optB88-vdW//r²SCAN+rVV10 predicts that the reaction Hf(NMe2)4 → C8H23HfN4* + H* (by C-H scission, on the surface's metal atoms; Hf(NMe2)4 = tetrakis(dimethylamido)hafnium) at a full inhibitor layer of butanethiol (bound by BuSH → C4H9S* + ½ H2; 5.3 per nm²) on tungsten (110) surface with an ordered (2×1) oxygen adlayer in three-fold hollows at half-monolayer coverage (surface cell area 1.70 nm²) (remark: not checked against measurements; from a constrained structure, not a true saddle) has an E_TS relative to the separated reactants of 3.10 eV, an activation barrier from the adsorbed state of 3.93 eV and a shift of the transition-state energy by the inhibitor, inhibited less uninhibited surface, each at its best site of 5.27 eV.
optB88-vdW//r²SCAN+rVV10 gives the reaction C2H3O2* + H2 → AcOH + H* at a full inhibitor layer of acetic acid (bound by AcOH → C2H3O2* + ½ H2; 6.8 per nm²) on Co(0001) (clean surface) (surface cell area 1.47 nm²) (remark: r2SCAN+rVV10 missed its lab check on layers' densities and losses) an E_TS relative to the separated reactants of 0.41 eV, a largest barrier from a minimum on the path itself of 0.36 eV and a reaction energy to the adsorbed products, relative to the separated reactants of -0.11 eV.
optB88-vdW//r²SCAN+rVV10 predicts that the reaction Ru(chd)(CO)3 → Ru(chd)(CO)2* + CO* (Ru(chd)(CO)3 = tricarbonyl(1,3-cyclohexadiene)ruthenium) at a full inhibitor layer of acetic acid (bound by AcOH → C2H3O2* + ½ H2; 6.7 per nm²), less one molecule per cell, on bare Cu(111) (1.48 nm² cell) (remark: not checked against measurements; an unconfirmed saddle) has an E_TS relative to the separated reactants of 0.89 eV, an activation barrier from the adsorbed state of 1.68 eV and a shift of the transition-state energy by the inhibitor, inhibited less uninhibited surface, each at its best site of 1.38 eV.
ωB97M-V//r²SCAN+rVV10 predicts that the reaction O-H* + GaMe3 → O-GaMe2* + CH4 (GaMe3 = trimethylgallium) at a full inhibitor layer of (dimethylamino)trimethylsilane (bound by SiMe3(NMe2) + H* → SiC3H9* + C2H7N; 2.8 per nm²) on non-crystalline SiO2 with 4.1 surface OH groups per square nanometer (surface cell area 1.45 nm²) (remark: not checked against measurements; one patch of a glass that a learned potential made; the slab has a lower form) has an E_TS relative to the separated reactants of 1.01 eV, an activation barrier from the adsorbed state of 1.63 eV, a shift of the transition-state energy by the inhibitor, inhibited less uninhibited surface, each at its best site of 1.23 eV, a reaction energy to the adsorbed products, relative to the separated reactants of -0.79 eV and an energy of the separated products relative to the separated reactants of -1.09 eV.
optB88-vdW//r²SCAN+rVV10 gives the reaction Mo(CO)6 → Mo(CO)5* + CO* at a full inhibitor layer of 1,3-dimethylimidazol-2-ylidene (bound by IMe → C5H7N2* + ½ H2; 3.4 per nm²), less one molecule per cell, on pristine TiN(100) (surface cell area 1.78 nm²) (remark: not checked against measurements; from a constrained structure, not a true saddle) an E_TS relative to the separated reactants of -0.23 eV, an activation barrier from the adsorbed state of 0.86 eV and a shift of the transition-state energy by the inhibitor, inhibited less uninhibited surface, each at its best site of 0.59 eV.
optB88-vdW//r²SCAN+rVV10 gives the reaction Si-H* + Ru(tmm)(CO)3 → Si-Ru(CO)3(tmm·H)* (Ru(tmm)(CO)3 = tricarbonyl(trimethylenemethane)ruthenium) at a full inhibitor layer of (dimethylamino)trimethylsilane (bound by SiMe3(NMe2) + H* → SiC3H9* + C2H7N; 3.4 per nm²), less one molecule per cell, on Si(100)(2×1) saturated with one OH/H pair per dimer (all OH on one side of the row) (surface cell area 1.18 nm²) (remark: not checked against measurements; its electronic state is in doubt) an E_TS relative to the separated reactants of 2.01 eV, an activation barrier from the adsorbed state of 2.98 eV and a shift of the transition-state energy by the inhibitor, inhibited less uninhibited surface, each at its best site of 1.01 eV.
r²SCAN+rVV10 gives the reaction MoO2Cl2 → MoO2Cl2* (between the inhibitors) at a full inhibitor layer of 1-octanethiol (bound by OctSH → C8H17S* + ½ H2; 5.9 per nm²), less one molecule per cell, on Mo(110) (clean surface) (surface cell area 1.54 nm²) (remark: not checked against measurements; the reference layer relaxed to a lower form; the top may be a constrained point on the way into the layer) an E_TS relative to the separated reactants of -0.44 eV and an activation barrier from the adsorbed state of 0.37 eV.
rev-vdW-DF2//r²SCAN+rVV10 predicts that the reaction Hf(NMe2)4 → HfC8H24N4(H)* (in which the surface's O-H bond parts, with what it took from the surface in brackets; Hf(NMe2)4 = tetrakis(dimethylamido)hafnium) at a full inhibitor layer of benzoic acid (bound by PhCOOH + OH* → C7H5O2* + H2O; 5.0 per nm²), less one molecule per cell, on amorphous HfO2 with 6.7 OH per nm² (1.19 nm² cell) (remark: not checked against measurements; from a constrained structure, not a true saddle; one patch of a glass that a learned potential made) has an E_TS relative to the separated reactants of 1.08 eV and an activation barrier from the adsorbed state of 1.73 eV.
optB88-vdW//r²SCAN+rVV10 predicts that the reaction Ru(tmm)(CO)3 → C7H5O3Ru* + H* (by C-H scission; Ru(tmm)(CO)3 = tricarbonyl(trimethylenemethane)ruthenium) at a full inhibitor layer of 1,3-diisopropylimidazol-2-ylidene (bound by IiPr → C9H15N2* + ½ H2; 1.9 per nm²) on bare Ru(0001) (1.57 nm² cell) (remark: not checked against measurements; the inhibitors move aside, over an unknown barrier) has an E_TS relative to the separated reactants of 0.81 eV, an activation barrier from the adsorbed state of 1.39 eV, a shift of the transition-state energy by the inhibitor, inhibited less uninhibited surface, each at its best site of 3.53 eV and a reaction energy to the adsorbed products, relative to the separated reactants of 0.17 eV.
HSE06-D3(BJ)//r²SCAN+rVV10 predicts that the reaction Mo(CO)6 → Mo(CO)5* + CO at a full inhibitor layer of trimethoxy(phenyl)silane (bound by SiPh(OMe)3 + H* → SiC8H11O2* + CH4O; 1.8 per nm²) on amorphous Al2O3 with 7.2 OH per nm² (1.11 nm² cell) (remark: not checked against measurements; one patch of a glass that a learned potential made; the slab has a lower form) has an E_TS relative to the separated reactants of 1.35 eV, an activation barrier from the adsorbed state of 1.96 eV, a reaction energy to the adsorbed products, relative to the separated reactants of 1.31 eV and an energy of the separated products relative to the separated reactants of 0.82 eV.
optB88-vdW//r²SCAN+rVV10 predicts that the reaction MoCl5 → MoCl4* + Cl* at a full inhibitor layer of aniline (bound by aniline + OH* → C6H6N* + H2O; 3.8 per nm²) on disordered RuO2 layer on Ru(0001), with 3.8 OH per nm² (a model of ruthenium's native oxide) (1.57 nm² cell) (remark: not checked against measurements; from a constrained structure, not a true saddle; its electronic state is in doubt; one patch of a glass that a learned potential made; the top may be a constrained point on the way into the layer) has an E_TS relative to the separated reactants of -0.09 eV and a shift of the transition-state energy by the inhibitor, inhibited less uninhibited surface, each at its best site of 1.90 eV.
HSE06-D3(BJ)//r²SCAN+rVV10 gives the reaction Ru(tmm)(CO)3 → C7H5O3Ru* + H* (by C-H scission, and then H2O leaves to the gas; Ru(tmm)(CO)3 = tricarbonyl(trimethylenemethane)ruthenium) at a full inhibitor layer of (dimethylamino)trimethylsilane (bound by SiMe3(NMe2) + H* → SiC3H9* + C2H7N; 2.8 per nm²) on wurtzite-type CoO(0001) surface with a bridging OH coverage of 5.7 nm⁻² (model of the native oxide of Co) (surface cell area 1.40 nm²) (remark: not checked against measurements; an unconfirmed saddle) an E_TS relative to the separated reactants of 2.64 eV, an activation barrier from the adsorbed state of 3.06 eV and a shift of the transition-state energy by the inhibitor, inhibited less uninhibited surface, each at its best site of 2.38 eV.
rev-vdW-DF2//r²SCAN+rVV10 gives the reaction O-H* + Ru(EtCp)2 → O-Ru(EtCp)* + EtCpH (Ru(EtCp)2 = bis(ethylcyclopentadienyl)ruthenium) at a full inhibitor layer of pyridine (bound by pyridine → C5H4N* + H*; 2.0 per nm²), less one molecule per cell, on amorphous MoO3 with 4.1 OH per nm² (a model of molybdenum's native oxide) (1.46 nm² cell) (remark: not checked against measurements; a structure isn't fully relaxed; from a constrained structure, not a true saddle; one patch of a glass that a learned potential made) an E_TS relative to the separated reactants of 0.24 eV, an activation barrier from the adsorbed state of 1.08 eV and a shift of the transition-state energy by the inhibitor, inhibited less uninhibited surface, each at its best site of 0.23 eV.
HSE06-D3(BJ)//r²SCAN+rVV10 predicts that the reaction [C2H3O2]* + MoCp2H2 → H* + [C2H3O2]MoH(C5H5)2 (MoCp2H2 = bis(cyclopentadienyl)dihydridomolybdenum) at a full inhibitor layer of acetic acid (bound by AcOH + NH2* → C2H3O2* + NH3; 4.3 per nm²) on amorphous Si3N4 with 4.3 NH2 and 4.3 NH per nm² (1.16 nm² cell) (remark: not checked against measurements; its edge-sharing tetrahedra may be unusually reactive; one patch of a glass that a learned potential made; the slab has a lower form) has an E_TS relative to the separated reactants of 2.37 eV, an activation barrier from the adsorbed state of 3.28 eV, a reaction energy to the adsorbed products, relative to the separated reactants of 0.79 eV and an energy of the separated products relative to the separated reactants of 1.45 eV.
r²SCAN+rVV10 predicts that the reaction MoO(OH)(acac)2* + H2 → MoHO(OH)(acac)* + Hacac on AlN(0001), with NH2 on three in four of the top Al atoms and NH3 on the rest, carrying the product of N-H* + MoO2(acac)2 → N-MoO(OH)(acac)2* (surface cell area 1.00 nm²) (remark: not checked against measurements; an unconfirmed saddle; the polar slab has an unscreened field; the precursor's own reaction is doubtful; the saddle covers only part of the step) has an E_TS relative to the separated reactants of 0.86 eV.
HSE06-D3(BJ)//r²SCAN+rVV10 predicts that the reaction O-H* + HfCl4 → O-HfCl3* + HCl at a full inhibitor layer of butanethiol (bound by BuSH + OH* → C4H9S* + H2O; 5.8 per nm²), less one molecule per cell, on (0001) facet of hexagonal La2O3 bearing 10.0 hydroxyl (OH) groups per square nanometer (surface cell area 1.20 nm²) (remark: not checked against measurements; from a constrained structure, not a true saddle; the slab has a lower form; the surface has many forms, and lower ones may exist; the true top may be higher) has an E_TS relative to the separated reactants of -0.35 eV, an activation barrier from the adsorbed state of 0.32 eV and a shift of the transition-state energy by the inhibitor, inhibited less uninhibited surface, each at its best site of 2.40 eV.